Simulation summary

- GaInO4Zn [P2/m], P-for-O substitution (P_O), cation-ordered structure, O site coordinated by 3 In + 1 Zn (mean distance 2.12 Å), total magnetic moment 1 μB for q = +6 and 0 μB for q = +5: DD-r²SCAN (remark: it has rearranged away from the named sites; one charge is never the lowest (negative U); an unsure charge correction) (+5/+6) CTL above the VBM 0.96 eV, (+5/+6) CTL below the CBM 3.13 eV
- N on O's site in amorphous In-Ga-Zn oxide (In:Ga:Zn = 4:1:1), at an O site originally bonded to Ga at 1.98 Å, Zn at 2.05 Å, In at 2.11 Å, In at 2.21 Å: HSE06 (remark: a learned potential made the glass; not checked against measurements, and a related check on crystals missed; one site in one model; may include the glass's own relaxation; includes a lasting rearrangement of the glass) (−1/+1) CTL above the VBM 1.75 eV
- freestanding 1T-PtS2 monolayer with one F adatom: r²SCAN+rVV10 (remark: such values missed their lab check) (0/+1) CTL above the VBM 0.88 eV, (0/+1) CTL below the CBM 1.19 eV, ε(+1/0) − E_vac -5.80 eV, (−1/0) CTL above the VBM 1.53 eV, (−1/0) CTL below the CBM 0.54 eV, ε(0/-1) − E_vac -5.15 eV
- sinoite (N2OSi2), Cr-for-Si substitution (Cr_Si): r²SCAN with HSE06 band edges (remark: less sure for a partly filled d or f shell; a charge may not be stable; the carriers may be the host's own; the host's gap may be too narrow; this method missed its lab check) (+1/+2) CTL above the VBM 0.07 eV, (+1/+2) CTL below the CBM 6.55 eV
- Si, Cu–Zn complex (Cu_i–Zn_Si), lowest-energy structure taken separately for each charge: HSE06 (−1/0) CTL above the VBM 0.37 eV, dε(0/-1)/dP, referenced to the VBM -5 meV/GPa, pressure coefficient of the energy separation from the (0/-1) level up to the CBM -13 meV/GPa
- diamond (C), Ir on a lattice site (Ir_C): G0W0@r²SCAN + r²SCAN relaxation energies (remark: spin-orbit coupling matters here, and is left out; less sure for a partly filled d or f shell; the host's gap may be too narrow; not converged with the cell's size; not checked against measurements) (0/+1) CTL above the VBM 3.45 eV, (−1/0) CTL above the VBM 4.68 eV
- 2H-S2W [P6_3/mmc], Ti-for-W substitution (Ti_W): r²SCAN+rVV10 with HSE06 band edges (remark: less sure for a partly filled d or f shell; this method missed its lab check) (−1/0) CTL above the VBM 0.36 eV, (−1/0) CTL below the CBM 1.22 eV, (−2/−1) CTL above the VBM 0.85 eV, (−2/−1) CTL below the CBM 0.73 eV
- a vacancy of W beside a vacancy of Se in free-standing monolayer 2H-WSe2: HSE06 (remark: a charge is only barely stable; such values missed their lab check) (0/+1) CTL above the VBM 0.02 eV, (0/+1) CTL below the CBM 2.06 eV, ε(+1/0) − E_vac -5.46 eV, (−2/−1) CTL above the VBM 2.02 eV, (−2/−1) CTL below the CBM 0.05 eV, ε(-1/-2) − E_vac -3.45 eV
- cubic SrTiO3 [Pm-3m], Ru on Sr's site: G0W0@r²SCAN + r²SCAN relaxation energies (remark: less sure for a partly filled d or f shell; a charge may not be stable; the host's gap is unsure; not converged with the cell's size; not checked against measurements) (+3/+4) CTL above the VBM 0.67 eV
- Te adatom on free-standing monolayer GaTe: r²SCAN+rVV10 + spin-orbit coupling (remark: such values missed their lab check) (−2/−1) CTL above the VBM 2.34 eV, (−2/−1) CTL below the CBM -0.63 eV, ε(-1/-2) − E_vac -3.07 eV
- O-site N in amorphous In-Zn mixed oxide ([In]:[Zn] = 1:1), O site, originally CN = 4 with r(O–In) = 2.10, 2.14, 2.17, 2.18 Å: HSE06 (remark: a learned potential made the glass; not checked against measurements, and a related check on crystals missed; one site in one model) (−1/+1) CTL above the VBM 1.54 eV
- MgO, vacancy–N complex (V_Mg–N_O), lowest-energy structure taken separately for each charge: DD-r²SCAN (remark: not checked against measurements) (−2/−1) CTL above the VBM 3.39 eV, dε(-1/-2)/dP, referenced to the VBM 13 meV/GPa, pressure coefficient of the energy separation from the (-1/-2) level up to the CBM 51 meV/GPa
- GaN, Cr-for-Ga substitution (Cr_Ga), lowest-energy structure taken separately for each charge: DD-r²SCAN (remark: not checked against measurements) (−1/0) CTL above the VBM 3.32 eV, dε(0/-1)/dP, referenced to the VBM 19 meV/GPa, pressure coefficient of the energy separation from the (0/-1) level up to the CBM 19 meV/GPa
- monoclinic ZrO2 [P21/c], Re on Zr's site, net spin 1 μB at charge -4 and 0 μB at charge -5: DD-r²SCAN (remark: one charge is never the lowest (negative U)) (−5/−4) CTL above the VBM 5.31 eV, (−5/−4) CTL below the CBM 0.70 eV
- 4H-CSi [P6_3mc], Mg-for-Si substitution (Mg_Si), lowest-energy structure taken separately for each charge: r²SCAN (remark: not checked against measurements) (−1/0) CTL above the VBM 0.53 eV, dε(0/-1)/dP, referenced to the VBM 1 meV/GPa, pressure coefficient of the energy separation from the (0/-1) level up to the CBM 1 meV/GPa
- rhombohedral YOF [R-3m], Mg on Y's site: r²SCAN with HSE06 band edges (remark: the carriers may be the host's own; a charge may not be stable; the host's gap may be too narrow; the carriers probably lie mostly on the host's atoms; this method missed its lab check) (+1/+2) CTL above the VBM 0.75 eV, (+1/+2) CTL below the CBM 5.89 eV